First-principles data

Compound	Space group	Method	DOS within ~0.4 eV of E_F [states/eV per atom]
HfTiZr2Ta4Ge4	P4mm	DFT (PBEsol)	0.529